Computed values

[DFT (LDA)] TaMoAs4 (space group P1): calculated energy gap = 0.00 eV
[DFT-r2SCAN] SnIn (space group C2/m): V/N = 26.9 Å^3/atom
[DFT-HSE06] Al₃GaAs₄ (space group #215): calculated energy gap = 1.92 eV [experimental value: Ga0.25Al0.75As (alloy, F-43m): band gap 2.0 eV (300 K, indirect, Schottky barrier photoresponse)]
[PBE+D4] CsRbO₂ (space group #44): m_e* = 0.61 m_0
[SevenNet-l3i5 (machine-learned potential)] TlBiSeTe (space group R3m): ΔE_f = -0.38 eV atom⁻¹
[DFT-PBEsol] HfTa₄C₅ (space group #12), neutral Ta vacancy (site 2 of 2), 30-atom cell: mean density of states in a window of roughly ±0.4 eV centred on E_F = 0.252 states/eV per atom
[optB88-vdW] WMoTe₄ (space group #59): ΔE_f = -0.13 eV atom⁻¹
[DFT-PBEsol] BaNiS₂ (space group #129), (100) face, 8.7 Å film: γ_surf = 0.73 J m-2